crystal; space group; system; functional; remark; result
BrF2Rb; R-3m; in the CsBrF2 lattice; SCAN; doubtful: it relaxed to a cell whose proportions differ from the given one's by over 8%; effective mass of electrons 1.33 m_e
Au3O4P; P-43m; -; LAK; -; "optical reflectance for 589 nm light 11.57 %; refractive index at a wavelength of 589 nm 1.870; optical extinction coefficient at a wavelength of 589 nm 0.471; refractive index at a wavelength of 193 nm 2.107; optical extinction coefficient at a wavelength of 193 nm 0.656"
Br2Cl4KSbZn; C2; -; r²SCAN+rVV10; -; volume per atom 30 Å³/atom
CaVSe3; Pnma; -; HSEsol; -; "density of states N(E) averaged over approximately EF ± 0.4 eV 0.191 states/eV per atom; spin polarisation of the electronic states near the Fermi level 53.16 %; largest local magnetic moment (spin contribution) 1.751 Bohr magnetons"
C14H16Cl2N2O6; P-1; (100)-plane biaxial strain: -1.2%; rev-vdW-DF2; -; calculated direct gap Eg,dir 1.495 eV
C3Ge3Si4Sn2; Pmm2; (010)-plane biaxial strain: +1%; DFT-PBEsol; -; "density of states N(E) averaged over approximately EF ± 0.4 eV 0.068 states/eV per atom; E_strained − E_unstrained 2.072 meV atom⁻¹; mean in-plane stress σ∥ (positive = tensile) 1.861 GPa"
AsIn4P3Sr4; Pm; -; DFT-PBEsol; -; formation energy per atom -0.8 eV atom⁻¹
Co2MnTa; P4/mmm; 120° spiral magnetic order; BLYP; doubtful: it includes the strain energy of another functional's geometry; energy relative to the ferromagnetically initialized state 66.76 meV per Mn atom
FeMnNi9Pt; P4mm; (001)-plane biaxial strain: -3.6%; WC; -; "density of states N(E) averaged over approximately EF ± 0.4 eV 1.148 states/eV per atom; spin polarisation of the electronic states near the Fermi level -30.82 %; largest local magnetic moment (spin contribution) 3.183 Bohr magnetons"
Se2Sn; P-3m1; in the SnS2 lattice; r²SCAN+D3(BJ); -; "⟨dNN⟩ 2.655 Å; mean distance between the selenium site and the 3 closest atoms 2.655 Å"
Co2InY; Pmma; -; AM05; doubtful: it includes the strain energy of another functional's geometry; formation energy per atom -0.2 eV atom⁻¹
CaH2; Fm-3m; -; DFT-r2SCAN; -; calculated direct gap Eg,dir 3.452 eV